First-principles data

| Crystal | Space group | System | Theory | Remark | Result | lab value |
|---|---|---|---|---|---|---|
| MnGaBO4 | Ccc2 | - | r2SCAN | - | maximum spin magnetic moment on a single atom 4.580 μB | - |
| zinc blende cadmium(II) telluride | F-43m | +3% biaxial strain in the (111) plane, other dimensions held | HSE06 | - | calculated min. direct gap 1.134 eV | unstrained CdTe (zinc blende, F-43m): band gap 1.5 eV |
| Al2NP | R3m | +3% biaxial strain in the (0001) plane, other dimensions held | PBEsol | - | minimum optical phonon frequency ω_min at the Γ point (imaginary modes negative) 150.6 cm^-1 | - |
| Mg4Sn2SiGeO12 | R3 | - | rigid-ion Morse (force field) | - | elastic modulus C44 97.76 GPa; VRH Poisson's ratio 0.291; isotropic aggregate VP 8.152 km s⁻¹; polycrystalline transverse sound velocity 4.427 km s⁻¹; Debye temperature from elastic constants 677.7 K | - |
| ordered ReVS3.5Se0.5 | Pm | - | PBE+D3(BJ) | - | volume per atom 16.7 Å3/atom | - |
| Co4 Fe3 Ni2 Si3 | P-3m1 | - | PBEsol | - | electronic DOS in a window of about ±0.4 eV centered on the Fermi energy 0.896 states/eV per atom; DOS spin polarization near EF -50.68 %; maximum spin magnetic moment on a single atom 2.736 μB | - |
| SnSiO4 | P-421m | - | r2SCAN | - | bulk modulus B0 245 GPa | - |
| Ba2PbHfO6 | Fm-3m | on the lattice of Ba2PbTiO6 | PW91 | - | calculated min. direct gap 2.313 eV | - |
| KBiCl4 | - | sheet | HSE06@PBE | - | calculated min. direct gap 3.877 eV | - |
| Nb1 Se1 Te1 | - | two-dimensional crystal | LDA | - | minimum optical phonon frequency ω_min at the Γ point (imaginary modes negative) 105.8 cm^-1 | - |
| ordered Sn0.5Ge0.5Se | P4/mmm | - | PBE | - | volume per atom 25.6 Å3/atom | - |
| cadmium diiodide (CdI2) | - | two-dimensional crystal | MACE-MPA-0 (machine-learned potential) | without LO-TO splitting | highest phonon wavenumber at q = 0 (without LO–TO splitting) 133 cm^-1 | - |